r2SCAN+rVV10 run on MnPt3Cu (Cmcm, #63), (110) surface plane, 7.6 Å film (remark: not the ground state) finished: work function Φ = 4.99 eV
r2SCAN+SOC run on Ta3Mo (Pmma), (100) surface, 9.2 Å film finished: work function Φ = 4.79 eV
WC run on CaNiPN (P4/nmm, #129), (100) surface plane, 10.9 Å film finished: work function Φ = 3.31 eV
vdW-DF3-opt1 run on LaPdAg2In4 (R-3m), (10-10) surface, 6.7 Å film finished: work function Φ = 4.13 eV
PBEsol run on CaAu2Si2 (I4/mmm, #139), (100) surface plane, 8.6 Å film finished: work function Φ = 4.24 eV
r2SCAN run on FePd5Cu6 (Immm, #71), (001) surface plane, 17.2 Å film finished: work function Φ = 4.82 eV
LDA run on Ni3Si (Pm-3m, #221), (311) surface plane, 4.2 Å film finished: work function Φ = 5.06 eV
vdW-DF-C09 run on Au2Cu (P-62m, #189), (10-10) surface plane, 6.5 Å film finished: work function Φ = 5.02 eV
rVV10 run on NiSe (R-3m, #166), 2D form, 4 layers finished: work function Φ = 4.86 eV
PBEsol run on Sr2Ca (I4/mmm, #139), (110) surface plane, 8.7 Å film finished: work function Φ = 2.56 eV
r2SCAN run on Sc3C (R-3m, #166), (11-20) surface plane, 8.2 Å film finished: work function Φ = 3.12 eV
vdW-DF-C09 run on BaPtZn3 (Cmc2_1, #36), (010) surface plane, 12.0 Å film finished: work function Φ = 1.73 eV
BLYP run on LaAuZn2 (Cmcm, #63), (001) surface plane, 13.5 Å film finished: work function Φ = 3.02 eV
PBEsol run on Ru (R-3m, #166), (11-20) surface plane, 5.4 Å film finished: work function Φ = 4.60 eV; vs measured: Ru (P63/mmc): work function 4.6 eV (metallic Ru on electrode surface)
PBEsol run on Ba3Zn2Ge4, (110)-oriented slab, about 8 Å thick (on the ordered crystal's own axes), with Hg for the outermost Zn finished: work function Φ = 3.04 eV
rev-vdW-DF2 run on TaSeTe (P3m1, #156), 2D form, 2 layers (remark: doubtful) finished: work function Φ = 4.78 eV